According to DFT (r2SCAN), C15 Fe$_2$Gd has a shear modulus of 28 GPa and a Young's modulus of 77 GPa. At the DFT (r2SCAN) level, Mg4Ti2O3N3 (P-3m1) shows a ratio of the second-greatest to the greatest of the three principal plasma energies of 1, a share of sunlight that a flat surface absorbs of 71 %, a transmittance of daylight through a film 200 nm thick of 3 %, a plasmonic quality −ε1/ε2 at 555 nm of 0.00, a reflectance at 555 nm of 19 % and a contrast of the reflectance between polarisations at 555 nm of 12 points. At the DFT (r2SCAN) level, AlSiO$_2$N (Pca2$_1$) shows a magnetic moment of 0.00 μB per atom. At the DFT (r2SCAN) level, TiV4C (P4/nmm) shows a density of 5.74 g/cm³, a cohesive energy of 5.50 eV/atom and a states at Fermi level of 0.767 per eV per atom. At the DFT (r2SCAN) level, Mo$_2$Nb$_3$B$_{12}$ (01-15) (R-3m) shows a work function of 4.78 eV. According to DFT (r2SCAN), Sn$_2$ZrO$_6$ (P-31m) has a density of 6.41 g/cm³, an energy above competing phases of 99 meV/atom and a cohesive energy of 5.64 eV/atom. At the r2SCAN+rVV10 level, GaPHI (P3m1) shows a density of 4.17 g/cm³, an energy above competing phases of 53 meV/atom and a cohesive energy of 2.93 eV/atom. At the DFT (r2SCAN) level, ZrCaO$_2$ (P6$_3$/mmc) shows a shear modulus of 119 GPa and a Young's modulus of 291 GPa. At the Boltzmann equation in r2SCAN, with B's mass set to 27 level, zircon-type tantalum orthoborate (temperature: 300, mass of: B, mass: 27.0) shows a share of the lattice thermal conductivity that is tunnelling between modes at 300 K by the Boltzmann equation in r2SCAN, with one element's mass changed of 1.01 %, a share of the heat-carrying phonons' scattering that is by four-phonon collisions at 300 K by the Boltzmann equation in r2SCAN, with one element's mass changed of 2.0 %, a free path beyond which half of the heat is carried at 300 K by the Boltzmann equation in r2SCAN, with one element's mass changed of 177.3 nm, a lattice thermal conductivity along a at 300 K by the Boltzmann equation in r2SCAN, with one element's mass changed of 37.65 W/(m K), a lattice thermal conductivity along b at 300 K by the Boltzmann equation in r2SCAN, with one element's mass changed of 37.65 W/(m K) and a lattice thermal conductivity along c at 300 K by the Boltzmann equation in r2SCAN, with one element's mass changed of 45.07 W/(m K). At the DFT (r2SCAN) level, MnSi3C2N2 (P-4m2) shows a volume of 10.4 Å³ per atom. At the r2SCAN+rVV10 level, SiC$_9$ (Pnnm) shows a volume of 8.8 Å³ per atom. According to Boltzmann equation in the hybrid HSE06, Te2O5 (C2/c) has a share of the lattice thermal conductivity that is tunnelling between modes at 300 K by the Boltzmann equation in HSE06 of 6.19 %, a ratio of the lattice thermal conductivity in HSE06 at 300 K in the best direction to that in the worst of 3, a lattice thermal conductivity in HSE06 at 300 K in the worst direction of 2.97 W/(m K), a mean width of the phonons, as a share of their frequency, in HSE06 at 300 K of 2.3 % and a mean lattice thermal conductivity at 300 K by the Boltzmann equation in HSE06 of 5.54 W/(m K).